Simulation summary

| formula | space group | system | functional | remark | result |
|---|---|---|---|---|---|
| 180° ferroelectric domain wall parallel to (100) in the polar orthorhombic (Pca2_1) phase of ZrO$_{2}$ | - | ε$_{biax}$ = -1% in the plane ⊥ polar axis, tetragonal pattern kept, polar layers shifted by ½ cell | r2SCAN+rVV10 | not checked against measurements | domain wall energy density 404.8 mJ/m²; barrier for the whole wall to move one step, with oxygen staying in its cation tetrahedron 3.7 mJ/m²; E$_{crit}$ for rigid DW motion (0 K, O remaining in its cation tetrahedron) 0.31 MV/cm; ΔP across the wall (O staying in its cation tetrahedron) 114.3 μC/cm2; expansion normal to the domain wall -4 pm |
| hexagonal gallium nitride | - | N interstitial, charge-state-specific ground-state geometry | DFT (r2SCAN) | not checked against measurements | minimum principal component of the elastic dipole tensor, charge state +1, Fermi level at the valence band maximum (positive for expansion) 12.2 eV; P$_{2}$ (principal elastic dipole components ordered P$_{1}$ ≤ P$_{2}$ ≤ P$_{3}$, positive = expansive), q = +1, E$_{F}$ = E$_{VBM}$ 13.9 eV; maximum eigenvalue of the elastic dipole tensor P$_{ij}$ for q = +1 and E$_{F}$ = E$_{VBM}$ (positive = expansive) 22.0 eV |
| gas-phase reaction AlH2(NEtMe) → AlH2 + NEtMe | - | - | a collision-limit estimate on ωB97M-V//PBE0-D3(BJ) | not checked against measurements | upper bound on log10(k∞/s⁻¹) at 200 °C -25.4; upper bound on log10(k∞/s⁻¹) at 300 °C -17.7; upper bound on log10(k∞/s⁻¹) at 400 °C -12.3 |
| a-GaZnO (Ga:Zn = 1:2) | - | O atom (neighbours Zn at 1.95 Å (which has 4 O), Zn at 1.96 Å (3 O), Zn at 1.97 Å (4 O), Zn at 2.00 Å (4 O); 3.31 Å from the defect) at an O vacancy (charge +1; the missing O was bonded to 4 Zn; nearest metals Zn at 1.7 Å, Zn at 2.1 Å, Zn at 2.1 Å, Zn at 2.6 Å and Zn at 3.2 Å) | HSE06 on r2SCAN geometries | a learned potential made the glass; this form is never the stable one in HSE06 | s-projected atomic spin population (PAW sphere) 0.005 electrons; p contribution to the atom's net spin in its projector augmented-wave (PAW) sphere 0.033 electrons |
| RhSn | P213 | r2SCAN structure | HSE06 + Boltzmann transport with a constant mean free path | the same calculation in r2SCAN missed its lab check; the mean Hall coefficient's sign depends on the scattering that is assumed | ordinary low-field Hall coefficient R$_{H}$ at 295 K (negative for electrons) 28.3 ×10⁻¹⁰ m³/C |
| otherwise bare RuAl(110) slab with adsorbed methanol | - | undissociated, 1.00 molecules/nm² | r2SCAN+rVV10 | - | Bader net charge on the adsorbed molecule or its fragments 0.02 e; work function change upon adsorption -0.79 eV |
| a-InGaO (In:Ga = 1:1) | - | In atom (neighbours O at 2.10, 2.10, 2.11, 2.12 and 2.15 Å; nearest metal In at 3.12 Å), quenched, defect-free, sample ID 2 | HSE06 ΔSCF on r2SCAN geometries | not checked against measurements; a learned potential made the glass | core-electron binding energy shift ΔCEBE of In 3d from the In mean in the defect-free film 0.13 eV |
| amorphous In-Ga-Zn oxide (In:Ga:Zn = 5:1:6) | - | In atom (bonded to 5 O at 2.07 to 2.19 Å), defect-free, quenched sample 3 | LAK on r2SCAN geometries | such values missed their lab check, which had only other elements; a learned potential made the glass | indium-115 quadrupolar coupling C_Q 152 MHz |
| reaction Ta(CH$_{3}$)Br$_{4}$* + H* → TaBr$_{4}$* + CH$_{4}$* on Al-terminated Al$_{3}$Ta(110) | - | - | RPBE//rev-vdW-DF2 | a lower minimum lies just before the saddle | E$_{act}$ vs. separately adsorbed reactants 0.53 eV |
| protolytic cleavage of a ligand from MoCl5 by (CH3)2NNH2 yielding Mo(CH3N(CH3)NH)Cl4 and HCl in the gas phase | - | - | transition-state theory with Eckart tunneling on r2SCAN-D4//ωB97X-D3(BJ) | the same calculation in ωB97M-V missed its lab check on rates; overstated, as the saddle lies below the reactants | log10 of the high-pressure-limit rate constant (cm³ molecule⁻¹ s⁻¹) at 100 °C -9.6; log10 of the high-pressure-limit rate constant (cm³ molecule⁻¹ s⁻¹) at 200 °C -10.5; log10 of the high-pressure-limit rate constant (cm³ molecule⁻¹ s⁻¹) at 300 °C -11.4; log10 of the high-pressure-limit rate constant (cm³ molecule⁻¹ s⁻¹) at 400 °C -12.0 |
| Co(0001): cyclo[C(CH$_{2}$CH$_{3}$)CH$_{2}$CH$_{2}$CH$_{2}$CH$_{2}$]* → cyclo[C(CH$_{2}$CH$_{3}$)CH$_{2}$CH$_{2}$CH$_{2}$CH]* + H* | - | - | harmonic transition-state theory on optB88-vdW//rev-vdW-DF2 | the same calculation in rev-vdW-DF2 missed its lab check on barriers | log₁₀ of the forward rate constant k$_{f}$ (s⁻¹) at 200 °C 10.4; log₁₀ of the forward rate constant k$_{f}$ (s⁻¹) at 300 °C 10.8; log₁₀ of the forward rate constant k$_{f}$ (s⁻¹) at 400 °C 11.1; log10 of the reverse rate constant in s⁻¹ at 300 °C, per site at unit coverages 4.3 |
| H-free amorphous silicon oxycarbide with 9 at.% C (Si$_{42}$C$_{10}$O$_{64}$ model) | - | one Ar atom, at the bottleneck of one simulation cell, within a ring of 6 Si, 1 C and 5 O, centered 1.79 Å from the nearest atom of the unperturbed glass, shortest contact Ar···O 2.44 Å | rev-vdW-DF2 on r2SCAN+rVV10 geometries | not checked against measurements; the glass is a bond-switching model | permeation barrier (highest point on the lowest-barrier path through the glass, relative to the free gas) 3.13 eV; percolation barrier for diffusion through the glass, measured from the deepest site 3.42 eV |
| a-SiO$_{2}$ with a surface OH coverage of 4.1 per nm² | - | pyridine adsorbed, surface cell area 1.45 nm² | transition-state theory on optB88-vdW//r2SCAN+rVV10 | not checked against measurements; one patch of a glass that a learned potential made; the slab has a lower form | Arrhenius parameter E$_{a}$ of molecular desorption at 250 °C 1.23 eV; log10 of the rate constant for non-dissociative desorption in s⁻¹ at 150 °C 2.1; log10 of the rate constant for non-dissociative desorption in s⁻¹ at 250 °C 4.9; log10 of the rate constant for non-dissociative desorption in s⁻¹ at 350 °C 6.8; log10 of the rate constant for non-dissociative desorption in s⁻¹ at 450 °C 8.1 |
| a free-standing (110) film of 4 cation layers cut from rutile (P42/mnm) SnO2 | - | at -2% biaxial strain, bare | one-shot HSE06 on r2SCAN+rVV10 orbitals and geometries | not checked against measurements; a one-shot gap may be too wide; the k-mesh can miss a band edge | average electron affinity (EA) of the top and bottom surfaces 6.20 eV; calculated energy gap (counting any surface states) 2.7 eV |
| H$_{2}$SO$_{4}$-facilitated water attack on cluster-modeled SiO$_{2}$ (SiF$_{3}$-OSiH$_{3}$) with Si-O bond rupture in an aqueous medium | - | explicit solvation by 3 extra waters, 1 molar etchant in preassociated form, associative channel | ωB97M-V/C-PCM//B3LYP-D4 | this method missed its lab check | complexation free energy at 25 °C (reactant complex minus separated reactants) 28.6 kJ/mol; G(TS1) − G(separated reactants) for Si–O formation at 25 °C 53.7 kJ/mol; ΔG(INT1, adduct) at 25 °C relative to separated reactants 38.6 kJ/mol; ΔG(separated reactants → adduct Int2) at 25 °C 50.9 kJ/mol; ΔG(TS3, H transfer) vs. separated reactants at 25 °C 54.8 kJ/mol; G(INT3, adduct) − G(separated reactants) at 25 °C 39.5 kJ/mol |
| CH$_{2}$CHCH$_{2}$ adsorbate on Si-terminated RhSi(011) with the MnP structure (lattice axes b < a < c) | - | - | RPBE//rev-vdW-DF2 | the same calculation in rev-vdW-DF2 missed its lab check | formation energy w.r.t. CH$_{4}$(g) + H$_{2}$(g) 3.05 eV |
| non-crystalline InGaZnO$_{4}$ formed by cooling at 3 kelvin per picosecond | - | O atom (bonded to 2 Ga and 1 Zn; 3.96 Å from the defect) at interstitial H (charge -1; as H on metal; nearest metals In at 1.8 Å, Ga at 2.1 Å, Ga at 2.6 Å, Ga at 2.8 Å and Ga at 2.8 Å) | DFT (r2SCAN) | such values missed their lab check; a learned potential made the glass; usually not the lowest form at this charge; includes a lasting rearrangement of the glass | ¹⁷O quadrupole coupling C_Q (eQV_zz/h) 4.59 MHz; quadrupole asymmetry parameter η 0.22 |
| the reaction Ni(Cp)* → Ni(cyclo[CCHCHCHCH])* + H* on Al/Ni-terminated NiAl(110) precovered with 1.8 Ni(Cp) per nm² | - | 1.64 nm² cell | rev-vdW-DF2 | this method missed its lab check on clean surfaces' barriers; the clean surface's cell may differ in width | TS energy shift, covered minus clean surface, gas-referenced 0.02 eV |
| β-silicon nitride | - | As substitutional on N, on N bonded to 3 Si at 1.74 Å on average, magnetization 1 μB per cell at charge -1 and 0 μB per cell at charge -2, not the lowest-energy form at charge -1 | DFT (r2SCAN) | one charge is never the lowest (negative U) | mass-weighted lattice relaxation ΔQ between the -1 and -2 charge states 2.00 amu^½ Å; maximum atomic displacement between charge states -1 and -2 0.29 Å |
| amorphous mixed oxide of indium, gallium and zinc in the atomic proportions 10:1:1 | - | O atom (bonded to 4 In; to 3 In without the defect; 2.99 Å from the defect) at interstitial H (charge -1; as a hydroxyl; nearest metals In at 2.6 Å, In at 2.6 Å, In at 2.6 Å, In at 2.7 Å and In at 3.4 Å) | DFT (r2SCAN) | not checked against measurements; a learned potential made the glass; it may ionize in a larger cell; metals trap two of the electrons, and in HSE06 such forms are almost never as stable as charge +1; without the cell's charged background, about 0.2 eV higher per unit of positive charge; with the core hole its sign may differ | ΔE$_{B}$(O 1s, initial state) with respect to the pristine-film O average 0.00 eV; ΔE$_{B}$(O 1s, initial state) with respect to the same site in the defect-free cell 0.08 eV |
| excess Ir atom dissolved in fluorosilicate glass (SiOF) at 7% F | - | charge state +1, ground-state site in each structural model, averaged over models | DFT (r2SCAN) | the glass is a bond-switching model | Bader charge of Ir 0.54 e; total spin moment of the cell 0.7 μ_B |
| pristine TiN(100) | - | C atom (bonded to H, C and N, and to Ti of the surface; one of 2 alike) of intact adsorbed pyridine, adsorbate coverage of 0.86 per nm² | RPBE ΔSCF on r2SCAN+rVV10 geometries | not checked against measurements | core-level C 1s binding-energy shift (relative to C bonded to H, N and C in gaseous pyridine, after adding the adsorbate-free surface's work function) -3.62 eV |
| gas-phase ion-pair formation e⁻ + InMe(OSiH3) → InMe⁺ + SiH3O⁻ + e⁻ | - | - | PBE0-D3(BJ)//ωB97X-D3(BJ) | not checked against measurements | thermodynamic energy threshold E$_{thr}$ at 0 K 6.92 eV |
| gaseous RhCp(C2H4)2 | - | - | ωB97M-V//PBE0-D3(BJ) | - | spin multiplicity 2S+1 of the electronic ground state 1 |
| Si dangling bond back-bonded to three Si atoms near the interface of a Si(001)/SiO$_{2}$/HfO$_{2}$ stack | - | 0.7 Å deep in Si, interface 4, bottom Si(001)/SiO$_{2}$ interface | hybrid DFT (HSE06) | one site in one model; one charge is only metastable; this method failed its lab check | vertical (Franck–Condon) transition level from charge state +1 to 0, above E$_{V}$ of Si 0.27 eV; Franck-Condon relaxation energy in charge state 0 after the vertical transition from +1 0.35 eV; 1D configuration coordinate offset ΔQ, charge states +1/0 3.1 amu^½ Å |
| reaction NH* + O* → OH* + N* on Si-terminated CoSi2(111) precovered with 16.1 Si per nm² | - | supercell area of 1.12 nm² | harmonic transition-state theory on r2SCAN+rVV10//rev-vdW-DF2 | the same calculation in rev-vdW-DF2 missed its lab check on clean surfaces' barriers; the surface itself rearranges | log10 of the reverse rate constant in s⁻¹ at 300 °C, per site at unit coverages 6.0 |
| diamond cubic silicon | Fd-3m | substitutional S dopant, net magnetization 0 μB (q = +2), 1 μB (q = +1) | hybrid DFT (HSE06) | such barriers missed their lab check, and real ones can be far lower | Marcus barrier height for hole trapping at the defect with charge +1 2.24 eV |
| bilayer α-In$_{2}$Se$_{3}$ with oppositely polarized layers (tetrahedral sides inward) in AcBbA BcCaB registry | - | under 0.5 GPa of vertical compressive stress, atomic planes lettered upward, capitals mark anions | rev-vdW-DF2 | not checked against measurements; a layer's own planes slip at some shifts, so it may keep its form only by symmetry | electrostatic potential difference (vacuum above minus vacuum below) -12.7 mV; interlayer shear mode of rigid layers 13.6 cm-1; rigid-layer breathing mode frequency 24.1 cm-1; ⟨φ⟩_top − ⟨φ⟩_bottom (layer averages of the electrostatic potential at the atoms) -13.2 mV |
| (100)-oriented TiO$_{2}$/SnO$_{2}$ superlattice in the rutile structure | - | 3/3 cation-plane sequence, zero-stress P2 structure, undistorted rutile reference frame | DFT (LDA) | not checked against measurements | a-axis length 4.654 Å; lattice constant b 4.633 Å; c 3.067 Å; V/f.u. 33.07 Å3; largest cell-angle deviation Δθ$_{max}$ from 90° 0.1 deg |
| gaseous InMe(OH2) | - | name: aqua(methyl)indium | ωB97X-D3(BJ) | - | net Hirshfeld charge on the In atom 0.20 e; Hirshfeld charge on the CH₃ ligand -0.32 e; Hirshfeld charge on the aqua ligand 0.12 e |
| α-tellurium dioxide | P4$_{1}$2$_{1}$2 | Cr substitutional on Te | r2SCAN with HSE06 band edges | this method missed its lab check | q$_{max}$ (stable charge states) 2 e; lower limit of the stable charge states -2 e |
| uncharged aqueous species [Co(HO$_{2}$)$_{2}$(H$_{2}$O)$_{3}$] | - | trigonal bipyramidal, quartet, ligand bound by 2 O, protonated at O ×2; ligand, in any protonation state: peroxide | ωB97M-V/SMD//B3LYP-D4 with 12 explicit outer waters | - | total intrinsic atomic orbital (IAO) charge on the outer waters -0.03 e |